* a single W adatom on Cu(100) with Si in a quarter of its top layer: r2SCAN+rVV10 (remark: this method missed its lab check on metal adatoms; functionals disagree on its spin; the added element's arrangement is assumed; one such structure, met by chance) adsorption energy from the free atom, once it has entered or rearranged the surface -5.552 eV